Calculated properties

We ran r2SCAN on δ-TaNO (-3% (001) biaxial strain) and found that its strain component in the direction normal to (001) is 4.605 %.